First-principles data

tetragonal Rh3Co5 (space group I-4m2, No. 119), cell parameters taken from Rh3Ir5 by rMS-RPBEl -> density of electronic states g(E) within roughly 0.2 eV on either side of the Fermi level 0.954 states/eV per atom, spin polarization near the Fermi level -42.60 %, highest spin moment of any atom 2.183 μB
tetragonal ScNbRuIn (space group P4mm, No. 99), [100] axis strained by +1.6%, remaining dimensions unchanged by LAK -> density of electronic states g(E) within roughly 0.2 eV on either side of the Fermi level 0.733 states/eV per atom, ⟨vF⟩ 2.566 10⁵ m/s